freestanding (011)-oriented monoclinic Hf0.5Zr0.5O2 (P21/c) thin film with a thickness of 8 cation layers, Hf and Zr in alternate planes, with 3 × (O added as a peroxide) on each face per 38 Å² cell by r2SCAN+rVV10 (remark: not checked against measurements) -> separation of cation layers 7 and 8 (layer 1 at the face with the higher vacuum level) 1.486 Å
vacuum-separated HfO2 (100) slab containing 8 cation planes and constructed from the tetragonal structure (space group P42/nmc), indexed on a 3.6 × 3.6 × 5.2 Å cell, 2×1 cell, bare by r2SCAN+rVV10 (remark: not checked against measurements; it may have no barrier to the lower form; only metastable) -> separation of cation layers 7 and 8 (layer 1 at the face with the higher vacuum level) 1.512 Å